DFT results

Crystal  Symmetry  System  Theory  Result  experimental value
Zn3Co4N5  I-4m2  -  DFT-r2SCAN  density 6.22 g/cm³; energy above competing phases 312 meV/atom; cohesive energy 3.67 eV/atom; states at Fermi level 0.24 per eV per atom  -
Rb2HfTe3  C2/m  -  DFT-HSE06  computed least direct gap 2.16 eV; computed band gap with spin-orbit coupling 1.87 eV  -
epsilon-copper(I) antimonide  -  -  DFT-r2SCAN  density 8.88 g/cm³; energy above competing phases 101 meV/atom; cohesive energy 3.46 eV/atom; states at Fermi level 0.26 per eV per atom  -
copper sulphate  #2  -  r2SCAN+U+rVV10  density 3.76 g/cm³; energy above competing phases 125 meV/atom  CuSO4 (chalcocyanite, Pnma): density 3.89 g/cm³ (calculated from the cell, X-ray cell)
Y₂In₄O₉  #165  -  DFT-r2SCAN  volume 13.8 Å³/atom  -
Co2ZnGe  Fm-3m  -  DFT-r2SCAN  shear modulus 85 GPa; Young's modulus 221 GPa  -
MgCoSi  Pnma  -  DFT-r2SCAN  formation energy -0.31 eV/atom  -
ThRu2Si2  I4/mmm  (103) surface  r2SCAN+rVV10  work function 4.05 eV  -